Simulation summary

the gas-phase protolysis Sc(N(CH3)2)3 + HCOOH → Sc(N(CH3)2)2(HCOO) + HN(CH3)2 by PW6B95-D3(BJ)//ωB97X-D3(BJ) (remark: the same calculation in ωB97M-V missed its lab check on transition metals' reaction enthalpies) → ΔH of reaction at 298 K -161.8 kJ/mol
the gas-phase ligand exchange RuH(O)F3 + SiH4 → RuH2(O)F2 + SiH3F by ωB97M-V//ωB97X-D3(BJ) (remark: not checked against measurements; a species has a lower, rearranged form) → ΔH of reaction at 298 K -168.0 kJ/mol, Gibbs free energy of the products relative to the reactants at 100 °C and 1 bar -174.4 kJ/mol, Gibbs free energy of the products relative to the reactants at 200 °C and 1 bar -176.1 kJ/mol, Gibbs free energy of the products relative to the reactants at 300 °C and 1 bar -177.9 kJ/mol, Gibbs free energy of the products relative to the reactants at 400 °C and 1 bar -179.6 kJ/mol
gas-phase protolysis Pt(CH3)3Cp + N2H4 → Pt(NH2NH)(CH3)2Cp + CH4 by r2SCAN-D4//ωB97X-D3(BJ) (remark: the same calculation in ωB97M-V missed its lab check on transition metals' reaction enthalpies) → ΔH of reaction at 298 K -17.9 kJ/mol
reaction of B(CH3)3 with CH3OH to form B(CH3)2(OCH3) and CH4 in the gas phase by PBE0-D3(BJ)//ωB97X-D3(BJ) → ΔH of reaction at 298 K -138.0 kJ/mol
gas-phase protolysis Ru(CH3)Cp(CO)2 + HBr → RuCpBr(CO)2 + CH4 by PBE0-D3(BJ)//ωB97X-D3(BJ) (remark: the same calculation in ωB97M-V missed its lab check on transition metals' reaction enthalpies) → ΔH of reaction at 298 K -124.5 kJ/mol
gas-phase oxygen transfer Rh(C2H4)2(acac) + N2O → RhO(C2H4)2(acac) + N2, acac: acetylacetonate by PBE0-D3(BJ)//ωB97X-D3(BJ) (remark: the same calculation in ωB97M-V missed its lab check on transition metals' reaction enthalpies) → ΔH of reaction at 298 K -0.9 kJ/mol
the gas-phase ligand exchange SiCl(CH2CH3)2(CH3) + Zn(C2H5)2 → SiCl(CH2CH3)3 + Zn(C2H5)(CH3) by PW6B95-D3(BJ)//ωB97X-D3(BJ) (remark: not checked against measurements) → ΔH of reaction at 298 K -10.6 kJ/mol
reaction of ScCl3 with CH3SH to form Sc(CH3S)Cl2 and HCl in the gas phase by r2SCAN-D4//ωB97X-D3(BJ) (remark: the same calculation in ωB97M-V missed its lab check on transition metals' reaction enthalpies) → ΔH of reaction at 298 K 70.8 kJ/mol
gas-phase protolysis Mo(CH2CHCH2)Cp(CO)2 + CH3CH(CH3)OH → Mo(CH3CH(CH3)O)Cp(CO)2 + CH3CHCH2 by r2SCAN-D4//ωB97X-D3(BJ) (remark: the same calculation in ωB97M-V missed its lab check on transition metals' reaction enthalpies) → ΔH of reaction at 298 K 33.9 kJ/mol
the gas-phase ligand exchange Co(acac)2 + Si2H6 → CoH(acac) + CH3C(O)CHC(CH3)OSiH2SiH3, acac: acetylacetonate by ωB97M-V//ωB97X-D3(BJ) (remark: not checked against measurements) → ΔH of reaction at 298 K 152.0 kJ/mol, Gibbs free energy of the products relative to the reactants at 100 °C and 1 bar 137.0 kJ/mol, Gibbs free energy of the products relative to the reactants at 200 °C and 1 bar 132.6 kJ/mol, Gibbs free energy of the products relative to the reactants at 300 °C and 1 bar 128.0 kJ/mol, Gibbs free energy of the products relative to the reactants at 400 °C and 1 bar 123.4 kJ/mol
the gas-phase reaction Al(CH3CH(CH3)O)(CH3)2 + Si(OH)3(Si(OH)3) → Al(CH3CH(CH3)O)(Si(OH)3)(CH3) + Si(OH)3(CH3), second reactant: a molecular model of an oxygen vacancy, which is an Si-Si bond; surface modeled: silica by ωB97M-V//ωB97X-D3(BJ) (remark: not checked against measurements; the pair has a much lower bound form, so the molecule may stay on the site instead) → ΔH of reaction at 298 K -9.6 kJ/mol, Gibbs free energy of the products relative to the reactants at 100 °C and 1 bar -12.0 kJ/mol, Gibbs free energy of the products relative to the reactants at 200 °C and 1 bar -12.6 kJ/mol, Gibbs free energy of the products relative to the reactants at 300 °C and 1 bar -13.2 kJ/mol, Gibbs free energy of the products relative to the reactants at 400 °C and 1 bar -13.8 kJ/mol
the gas-phase protolysis SiI(OCH3)3 + HI → SiI2(OCH3)2 + CH3OH by PBE0-D3(BJ)//ωB97X-D3(BJ) → ΔH of reaction at 298 K 31.6 kJ/mol
reaction of W(NH2)F5 with NH3 to form W(NH2)2F4 and HF in the gas phase by ωB97M-V//ωB97X-D3(BJ) (remark: this method missed its lab check on transition metals' reaction enthalpies) → ΔH of reaction at 298 K 42.0 kJ/mol, Gibbs free energy of the products relative to the reactants at 100 °C and 1 bar 45.4 kJ/mol, Gibbs free energy of the products relative to the reactants at 200 °C and 1 bar 46.0 kJ/mol, Gibbs free energy of the products relative to the reactants at 300 °C and 1 bar 46.3 kJ/mol, Gibbs free energy of the products relative to the reactants at 400 °C and 1 bar 46.5 kJ/mol
the gas-phase abstraction Co(EtCp)2 + OH → Co(cyclo[C(CH2CH2)CHCHCHCH])(EtCp) + H2O by ωB97M-V//ωB97X-D3(BJ) (remark: this method missed its lab check on transition metals' reaction enthalpies; a species has a lower, rearranged form) → ΔH of reaction at 298 K -67.9 kJ/mol, Gibbs free energy of the products relative to the reactants at 100 °C and 1 bar -74.8 kJ/mol, Gibbs free energy of the products relative to the reactants at 200 °C and 1 bar -76.8 kJ/mol, Gibbs free energy of the products relative to the reactants at 300 °C and 1 bar -78.9 kJ/mol, Gibbs free energy of the products relative to the reactants at 400 °C and 1 bar -81.2 kJ/mol
the gas-phase oxidative addition Pt(acac)2 + N2H4 → Pt(acac)2(NH2)2, acac: acetylacetonate by PW6B95-D3(BJ)//ωB97X-D3(BJ) (remark: the same calculation in ωB97M-V missed its lab check on transition metals' reaction enthalpies) → ΔH of reaction at 298 K -1.2 kJ/mol
reaction of GeCl4 with (CH3)3CNH2 to form GeCl3NHC(CH3)3 and HCl in the gas phase by r2SCAN-D4//ωB97X-D3(BJ) → ΔH of reaction at 298 K 32.5 kJ/mol
gas-phase oxidative addition NbHCp2 + SiH2Cl2 → NbH(SiH2Cl)Cp2Cl by PBE0-D3(BJ)//ωB97X-D3(BJ) (remark: the same calculation in ωB97M-V missed its lab check on transition metals' reaction enthalpies; an atom bridges the metal and another atom in the product) → ΔH of reaction at 298 K -137.9 kJ/mol
silylation channel of the gas-phase SiH3N(CH3)2 + Si2Cl6 reaction leading to CH3N(CH3)SiH2SiCl3 + SiHCl3 by r2SCAN-D4//ωB97X-D3(BJ) (remark: not checked against measurements) → ΔH of reaction at 298 K -11.9 kJ/mol
gas-phase ligand exchange Ni(Me-amd)2 + AlH3 → NiH(Me-amd) + AlH2(Me-amd), Me-amd: N,N'-dimethylacetamidinate by PBE0-D3(BJ)//ωB97X-D3(BJ) (remark: not checked against measurements) → ΔH of reaction at 298 K -62.4 kJ/mol
gas-phase Al(N(CH3)2)3 + CH3SH → Al(N(CH3)2)2(CH3S) + HN(CH3)2 by PW6B95-D3(BJ)//ωB97X-D3(BJ) → ΔH of reaction at 298 K -19.1 kJ/mol
ligand redistribution ScBr3(g) + BCl3(g) → ScBr2Cl(g) + BBrCl2(g) by PBE0-D3(BJ)//ωB97X-D3(BJ) (remark: not checked against measurements) → ΔH of reaction at 298 K 12.4 kJ/mol
gas-phase oxygen transfer NbCp(CO)3 + N2O → NbOCp(CO)3 + N2 by PW6B95-D3(BJ)//ωB97X-D3(BJ) (remark: the same calculation in ωB97M-V missed its lab check on transition metals' reaction enthalpies) → ΔH of reaction at 298 K -336.8 kJ/mol
gas-phase protolysis Nb((CH3)3CN)(N(CH3)2)3 + CH3CH(CH3)OH → Nb(CH3CH(CH3)O)((CH3)3CN)(N(CH3)2)2 + HN(CH3)2 by r2SCAN-D4//ωB97X-D3(BJ) (remark: the same calculation in ωB97M-V missed its lab check on transition metals' reaction enthalpies) → ΔH of reaction at 298 K -64.7 kJ/mol
gas-phase oxidative-addition pathway from Co(CH2CHCH2)(CO)2 + HI to CoH(CH2CHCH2)I(CO)2 by r2SCAN-D4//ωB97X-D3(BJ) (remark: the same calculation in ωB97M-V missed its lab check on transition metals' reaction enthalpies; a species has a lower, rearranged form; the path may end in a higher isomer of the product) → ΔH of reaction at 298 K -73.6 kJ/mol